Calculated properties

When monoclinic Cs$_5$Nb$_{12}$O$_{32}$ [C2/m] is calculated with r2SCAN, the density ρ is 4.53 g/cm3, the energy relative to competing phases is 40 meV/atom, the cohesive energy per atom is 6.31 eV per atom and the electronic density of states at the Fermi level N(E$_F$) is 0.10 per eV per atom.
We ran a fit to the RPA's screening (on r2SCAN's bands) on orthorhombic SrAl$_2$ThO$_6$ [Cmcm] and found that its inverse screening length μ is 1.48 Å⁻¹.
When AgMoO3 [Pm-3m] is calculated with r2SCAN, the heat of formation is -1.51 eV per atom.
When hexagonal Ge$_3$SbN$_3$S$_3$ [P6$_3$] is calculated with r2SCAN+rVV10, the magnetization M is 0.00 Bohr magnetons per atom.
We ran r2SCAN on the (10-12) surface of TiTaN2 [P63/mmc] and found that its E$_{vac}$ − E$_F$ is 3.82 eV.
When MnCr6Hf4VO32 [Cm] is calculated with r2SCAN+rVV10, the heat of formation is -2.28 eV per atom.
We ran r2SCAN on cubic Ti$_4$Ru$_7$As$_6$ [Im$\bar{3}$m] (remark: the magnetic order is undecided) and found that its magnetization M is 0.00 Bohr magnetons per atom.
We ran r2SCAN on BaCaMgWO₆ [P1, No. 1] and found that its heat of formation is -2.97 eV per atom.
We ran r2SCAN+rVV10 on Ca3CdO4 [P-3m1] and found that its density ρ is 4.58 g/cm3, its energy relative to competing phases is 9 meV/atom and its cohesive energy per atom is 5.21 eV per atom.
We ran PBEsol on V3Cu4 [Cmme] and found that its density ρ is 8.04 g/cm3, its energy relative to competing phases is 23 meV/atom and its electronic density of states at the Fermi level N(E$_F$) is 0.70 per eV per atom.
When the tetragonal LuPa$_3$N$_4$ (112) surface [P4/nmm] is calculated with r2SCAN, the E$_{vac}$ − E$_F$ is 2.47 eV.
We ran r2SCAN+rVV10 on the cubic Li$_3$IrPd$_4$Cd$_4$In$_4$ (311) surface [Fm$\bar{3}$m] and found that its surface energy per unit area is 1.33 J m⁻².
When the tetragonal Li$_4$CaO (001) surface [P4/nmm] is calculated with r2SCAN (remark: on the CaO side of (001), with the saddle 0.11 eV below the gas), the kinetic barrier to dissociative adsorption of NH$_3$ gas with the r2SCAN meta-GGA is 0.00 eV.
We ran r2SCAN on a neutral N vacancy in La2WReN6 [R-3] (N-rich) and found that its energy of formation is -0.33 eV.
When the orthorhombic KBTeO$_5$ (001) surface [Pna2$_1$] is calculated with r2SCAN, the surface energy per unit area is 0.81 J m⁻².
When the (121) surface of K3GaSb2 [Ibam] is calculated with r2SCAN+rVV10, the surface energy per unit area is 0.29 J m⁻².